DFT results

crystal	space group	case	theory	electron affinity [eV]
BaMgF₄	No. 63	(010) facet, 7.2 Å slab	r2SCAN-L	1.11